transition-state theory on r²SCAN+rVV10 with PBEsol's prefactor predicts that an isolated Ta adatom at the A step of stepped Pd(111) (square microfacet) (remark: this method missed its lab check on barriers; the adatom is metastable, as it's lower once it enters or rearranges the surface; the program warned about an electronic state; the slab's magnetism may be an artefact; the prefactor is assumed, and may be tenfold off; only a scale, as the barrier is under 3 kT) has a terrace diffusion hop rate per path at 400 °C of 2.5e+11 s⁻¹.

transition-state theory on RPBE with r²SCAN+rVV10's prefactor gives Zn/Al(100), single adatom at a close-packed step (remark: the same calculation in r2SCAN+rVV10 missed its lab check on barriers) a terrace diffusion hop rate per path at 25 °C of 84000 s⁻¹, a terrace diffusion hop rate per path at 100 °C of 3.1e+06 s⁻¹, a terrace diffusion hop rate per path at 250 °C of 2e+08 s⁻¹ and a terrace diffusion hop rate per path at 400 °C of 2e+09 s⁻¹.